LaPdCuSn$_{2}$ [P4/nmm] by DFT (r2SCAN) => a-axis length 4.527 Å, length of lattice vector c 10.80 Å, crystallographic density D$_{x}$ 8.192 g/cc, average nearest-neighbour interatomic distance 2.796 Å, smallest interatomic separation 2.623 Å
WSTe [F-43m], Cl substituting for S, 1 in 16 by DFT (r2SCAN) (remark: doubtful: the cells may differ in a second way, such as a distortion that only some of them made, so their differences needn't come from the stated change) => electronic DOS in a window of about ±0.4 eV centered on the Fermi energy 0.620 states/eV per atom
CdAt$_{2}$ [R$\bar{3}$m], neutral At on the Cd site (site 1 of 2), 24-atom host supercell by PBEsol+SOC (remark: doubtful) => net magnetic moment of the simulation cell (spin only) 0.448 μ_B, largest on-site spin moment 0.117 μ_B, largest magnitude of the atomic orbital moment μ$_{L}$ 0.089 μ_B
Li$_{6}$NCl$_{3}$ [P$\bar{3}$m1], neutral vacant Li site (next to 3 Li and 3 N), 40-atom host supercell by WC => net magnetic moment of the simulation cell (spin only) 1 μ_B, largest on-site spin moment 0.372 μ_B